Computed values

r²SCAN predicts that Y-site Ba in YAG (Al₅Y₃O₁₂) (Ia3̄d) has a distance between Ba and its nearest neighbor O in the 0 charge state of 2.46 Å, an off-center distance of the Ba dopant, charge state 0 of 0.04 Å, a distance between Ba and its nearest neighbor O in the -1 charge state of 2.52 Å and an off-center distance of the Ba dopant, charge state -1 of 0.01 Å.

HSE predicts that Si-site Ba in HfSiO₄ (I4₁/amd) has a distance between Ba and its nearest neighbor O in the -2 charge state of 2.26 Å and an off-center distance of the Ba dopant, charge state -2 of 0.78 Å.

DD-RSH-CAM gives Sn-site Ba in ordered inverse spinel SnZn₂O₄ (P4₁22) a distance between Ba and its nearest neighbor O in the +4 charge state of 2.52 Å, an off-center distance of the Ba dopant, charge state +4 of 1.68 Å, a distance between Ba and its nearest neighbor O in the +3 charge state of 2.49 Å, an off-center distance of the Ba dopant, charge state +3 of 1.09 Å, a distance between Ba and its nearest neighbor O in the +2 charge state of 2.50 Å and an off-center distance of the Ba dopant, charge state +2 of 1.64 Å.